A Ga atom (bonded to 4 O; 2.73 Å from the defect) at interstitial H (charge +1; as a hydroxyl; nearest metals In at 2.5 Å, Ga at 2.7 Å, In at 2.7 Å, In at 2.9 Å and Ga at 2.9 Å) in amorphous In-Ga-Zn-O (In:Ga:Zn = 2:1:2) was studied in r2SCAN meta-GGA (remark: such values missed their lab check; a learned potential made the glass), where its ⁷¹Ga quadrupolar coupling constant C_Q equals -18.0 MHz and its asymmetry parameter of the nuclear quadrupole interaction equals 0.42.
A Ga atom (bonded to 4 O; 3.95 Å from the defect) at interstitial H (charge -1; as a hydroxyl; nearest metals Zn at 2.5 Å, In at 2.7 Å, Ga at 2.9 Å, In at 3.0 Å and In at 3.0 Å) in a-InGaZnO4 model prepared by cooling at 270 K/ps was studied in HSE06 on r²SCAN geometries (remark: such values missed their lab check; a learned potential made the glass; it may ionize in a larger cell; metals trap two of the electrons, and in HSE06 such forms are almost never as stable as charge +1), where its ⁷¹Ga quadrupolar coupling constant C_Q equals 17.0 MHz.
A Ga atom (bonded to 4 O; 3.61 Å from the defect) at an O vacancy (charge 0; the missing O was bonded to 3 Ga; nearest metals Ga at 1.6 Å, Ga at 1.6 Å, Ga at 1.9 Å, Ga at 3.4 Å and Ga at 3.5 Å) in amorphous form of Ga2O3 was studied in LAK on r²SCAN geometries (remark: such values missed their lab check; a learned potential made the glass), where its ⁷¹Ga quadrupolar coupling constant C_Q equals 19.8 MHz.
A Ga atom (bonded to 4 O; 2.57 Å from the defect) at an O vacancy holding two H (charge +2; as one H on metal and a hydroxyl; the missing O was bonded to 3 In; nearest metals In at 2.0 Å, In at 2.3 Å, In at 2.6 Å, In at 2.9 Å and In at 3.3 Å) in amorphous In-Ga-Zn-O (In:Ga:Zn = 5:1:6) was studied in HSE06 on r²SCAN geometries (remark: such values missed their lab check; a learned potential made the glass), where its ⁷¹Ga quadrupolar coupling constant C_Q equals 22.1 MHz.
Within LAK on r²SCAN geometries, a Ga atom (bonded to 5 O; 3.72 Å from the defect) at an O vacancy holding two H (charge 0; as two H on metals; the missing O was bonded to 3 Ga; nearest metals Ga at 1.6 Å, Ga at 2.0 Å, Ga at 2.1 Å, Ga at 3.5 Å and Ga at 3.5 Å) in gallium zinc oxide (amorphous, 5 Ga per 1 Zn) (remark: such values missed their lab check; a learned potential made the glass) is found to have a ⁷¹Ga quadrupolar coupling constant C_Q of 11.8 MHz.
A Ga atom (bonded to 5 O at 1.83 to 2.25 Å) in amorphous In-Ga-Zn-O (In:Ga:Zn = 3:1:2) (defect-free, quenched sample 7) was studied in HSE06 on r²SCAN geometries (remark: such values missed their lab check; a learned potential made the glass), where its ⁷¹Ga quadrupolar coupling constant C_Q equals -24.5 MHz.
Within LAK on r²SCAN geometries, a Ga atom (bonded to 4 O; to 5 O without the defect; 2.13 Å from the defect) at an O vacancy (charge 0; the missing O was bonded to 2 In and 2 Ga; nearest metals In at 2.1 Å, In at 2.1 Å, Ga at 2.1 Å, Ga at 2.4 Å and In at 3.5 Å) in amorphous In-Ga-Zn-O (In:Ga:Zn = 3:2:1) (remark: such values missed their lab check; a learned potential made the glass) is found to have a ⁷¹Ga quadrupolar coupling constant C_Q of 10.4 MHz.
Within LAK on r²SCAN geometries, a Ga atom (bonded to 4 O; 2.96 Å from the defect) at interstitial H (charge -1; as H on metal; nearest metals In at 1.7 Å, In at 2.1 Å, Zn at 2.9 Å, Ga at 3.0 Å and In at 3.1 Å) in amorphous In-Ga-Zn oxide (In:Ga:Zn = 4:2:3) (remark: such values missed their lab check; a learned potential made the glass; usually not the lowest form at this charge) is found to have a ⁷¹Ga quadrupolar coupling constant C_Q of 18.2 MHz.
Within r2SCAN meta-GGA, a Ga atom (bonded to 5 O at 1.80 to 2.21 Å) in indium gallium oxide (amorphous, 1 In per 1 Ga) (defect-free, quenched sample 4) (remark: such values missed their lab check; a learned potential made the glass) is found to have a ⁷¹Ga quadrupolar coupling constant C_Q of 26.9 MHz and an asymmetry parameter of the nuclear quadrupole interaction of 0.42.
Within HSE06 on r²SCAN geometries, a Ga atom (with a share of the trapped electrons; neighbours O at 1.84, 1.85 and 1.92 Å; nearest metal Ga at 2.51 Å; 1.55 Å from the defect) at an O vacancy (charge 0; the missing O was bonded to 1 In and 3 Ga; nearest metals Ga at 1.4 Å, Ga at 1.5 Å, Ga at 2.4 Å, In at 2.4 Å and Ga at 3.2 Å) in amorphous In-Ga-Zn oxide (In:Ga:Zn = 1:3:2) (remark: such values missed their lab check; a learned potential made the glass) is found to have a ⁷¹Ga quadrupolar coupling constant C_Q of 16.3 MHz and an asymmetry parameter of the nuclear quadrupole interaction of 0.18.
A Ga atom (bonded to 4 O at 1.81 to 1.89 Å) in indium gallium oxide (amorphous, 1 In per 2 Ga) (defect-free, quenched sample 1) was studied in LAK on r²SCAN geometries (remark: such values missed their lab check; a learned potential made the glass), where its ⁷¹Ga quadrupolar coupling constant C_Q equals -15.6 MHz.
Within r2SCAN meta-GGA, a Ga atom (bonded to 4 O at 1.82 to 1.85 Å) in amorphous In-Ga-Zn-O (In:Ga:Zn = 1:2:1) (defect-free, quenched sample 2) (remark: such values missed their lab check; a learned potential made the glass) is found to have a ⁷¹Ga quadrupolar coupling constant C_Q of -5.6 MHz and an asymmetry parameter of the nuclear quadrupole interaction of 0.82.
A Ga atom (bonded to 4 O; 3.37 Å from the defect) at an O vacancy (charge 0; the missing O was bonded to 2 Ga and 1 Zn; nearest metals Zn at 1.5 Å, Ga at 1.6 Å, Ga at 2.3 Å, Ga at 2.5 Å and Ga at 3.4 Å) in amorphous In-Ga-Zn-O (In:Ga:Zn = 2:1:1) was studied in HSE06 on r²SCAN geometries (remark: such values missed their lab check; a learned potential made the glass), where its ⁷¹Ga quadrupolar coupling constant C_Q equals 11.6 MHz.
Within r²SCAN with semicore states, a Ga atom (bonded to 4 O at 1.80 to 1.87 Å) (the higher in coupling of 2 such) in gallium zinc oxide (amorphous, 1 Ga per 5 Zn) (defect-free, quenched sample 1) (remark: such values missed their lab check; a learned potential made the glass) is found to have a ⁷¹Ga quadrupolar coupling constant C_Q of 17.2 MHz.
Within LAK on r²SCAN geometries, a Ga atom (bonded to 4 O at 1.83 to 1.87 Å) (the higher in coupling of 2 such) in gallium zinc oxide (amorphous, 1 Ga per 1 Zn) (defect-free, quenched sample 2) (remark: such values missed their lab check; a learned potential made the glass; the sign means little, as η is near 1) is found to have a ⁷¹Ga quadrupolar coupling constant C_Q of -6.6 MHz.
Within r2SCAN meta-GGA, a Ga atom (bonded to 6 O at 1.94 to 2.20 Å) in amorphous In-Ga-Zn-O (In:Ga:Zn = 5:1:3) (defect-free, quenched sample 4) (remark: such values missed their lab check; a learned potential made the glass) is found to have a ⁷¹Ga quadrupolar coupling constant C_Q of 14.9 MHz and an asymmetry parameter of the nuclear quadrupole interaction of 0.46.